According to HSE06+D3, a freestanding sheet of Sn₂S₃Te (space group C2/m) (1 layer) has an EA of 5.09 eV.

At the r²SCAN level, RbCuO₂(100) (space group Cmcm) (9.7 Å film) shows an EA of 2.73 eV.

At the HSEsol level, a (11-20) film of SrGeF (about 8 Å thick (on the ordered crystal's own axes), with Sn for the outermost Ge) shows an EA of 3.22 eV.

According to r²SCAN, a freestanding sheet of Sn₄Se₃S₅ (remark: doubtful) has an EA of 5.22 eV.

According to PBEsol, a (0001)-cut slab of magnesium bismuthide (Mg₃Bi₂) (about 14 Å thick) has an EA of 4.66 eV.

At the HSE06 level, BaHgAsF(100) (space group P4/nmm) (8.9 Å film) shows an EA of 2.46 eV.

According to r2SCAN+rVV10, a sheet of Ge4SSe2Te (space group Pm) (1 layer) has an EA of 3.29 eV.

At the r²SCAN level, In₂AlTe₄(101) (space group I4̄2m) (11.3 Å film) shows an EA of 4.74 eV.

According to LDA, a freestanding sheet of Ca₂MnI₆ (space group R3̄) (2 layers) has an EA of 4.52 eV.

According to LDA, Tl₂ZnSiTe₄(100) (space group I4̄2m) (16.7 Å film) has an EA of 4.99 eV.

At the MGGAC level, the (110) surface of KBaSb (space group F-43m) (14.4 Å film) shows an EA of 1.63 eV.

At the LDA level, Ag₂HgGeS₂Te₂(110) (space group Fmm2) (9.0 Å film) (remark: doubtful: the cells may differ in a second way, such as a distortion that only some of them made, so their differences needn't come from the stated change) shows an EA of 4.35 eV.

According to HSE06, Te substituting for Se in a sheet of HfSe2 (1 in 32) has an EA of 4.77 eV.

According to HSE06@PBE, hexagonal lithium iodate(101̄0) (4.7 Å film) has an EA of 1.47 eV.

According to PBEsol, CuAlSSe(010) (space group Cc) (15.3 Å film) has an EA of 3.99 eV.

At the r²SCAN level, the (010) surface of InGaSe3 (space group Cc) (6.0 Å film) shows an EA of 4.24 eV.